Calculated properties

1. SnScNaO₄ (Pmc2₁): r²SCAN computed energy band gap 3.5 eV
2. NiAs-type FeSb (P63/mmc): r²SCAN with spin-orbit coupling in second variation μ_orb of the most magnetic atom (r2SCAN) 0.095 μ_B
3. (312) Ga₄V₂Dy surface (I4/mmm): r²SCAN E_vac − EF 4.3 eV
4. HfNi₂Si (Fm3̄m): r²SCAN average volume per atom 13 Å3/atom
5. V₂LuO₆ (P1̄): r²SCAN+U maximum local magnetic moment 0.70 μ_B, spontaneous magnetization 0.00 T
6. NaCl-type TmN: GW (G0W0 from HSE06) (remark: 4f levels left out) computed energy band gap 1.4 eV
7. FeBa₃SbO₇ (Cmcm): r²SCAN+U modulus of rigidity (G) 59 GPa, Young modulus 153 GPa
8. Y₂CaSe₂S₂ (P2/m): HSE06 computed energy band gap 2.4 eV
9. hexagonal Y₂O₂S (P3̄m1): HSE06 bulk modulus calculated with the HSE06 hybrid functional 126.2 GPa, HSE06 shear modulus G 71 GPa, E (HSE06) 180 GPa
10. Ta₅Ca₂O₉ (P4/mmm): r²SCAN magnetic moment per atom 0.0 μB per atom
11. TiCa₂O₄ (I4/mmm): r²SCAN crystallographic density Dx 3.68 g/cm^3, E_compound − E_competing phases 43 meV/atom, cohesive energy of the solid 6.23 eV atom⁻¹
12. ZrCuGa (P63/mmc): r²SCAN average volume per atom 16 Å3/atom